Computed values

Within ωB97X-D3(BJ), gaseous As(tBu)Cl2⁻ (doublet, anion of: (tert-butyl)dichloroarsine) is found to have an energy of zero-point vibrations of 3.367 eV.

gaseous SiCl2(NiPr2)⁻ (singlet, anion of: dichloro(diisopropylamido)silicon) was studied in ωB97X-D3(BJ), where its energy of zero-point vibrations equals 5.408 eV.

Within ωB97X-D3(BJ), gaseous ZnBr2⁺ (doublet, cation of: zinc dibromide) is found to have an energy of zero-point vibrations of 0.041 eV.

gaseous NbO(NH2)3⁻ (doublet, anion of: triamidooxoniobium) was studied in ωB97X-D3(BJ), where its energy of zero-point vibrations equals 2.070 eV.

gaseous GeMe2I⁺ (singlet, cation of: iododimethylgermanium) was studied in ωB97X-D3(BJ), where its energy of zero-point vibrations equals 2.014 eV.

gaseous Nb(SH)3⁻ (doublet, rearranged, anion of: tris(sulfanyl)niobium) was studied in ωB97X-D3(BJ), where its energy of zero-point vibrations equals 0.694 eV, its lowest harmonic frequency equals 88 1/cm and its ω_max (harmonic) equals 2721 1/cm.

gaseous SnClBr2⁻ (singlet, anion of: dibromochlorotin) was studied in ωB97X-D3(BJ), where its energy of zero-point vibrations equals 0.060 eV.

Within ωB97X-D3(BJ), gaseous ReO2(OMe)⁺ (doublet, cation of: methoxodioxorhenium) is found to have an energy of zero-point vibrations of 1.323 eV, a lowest harmonic frequency of 57 1/cm and an ω_max (harmonic) of 3219 1/cm.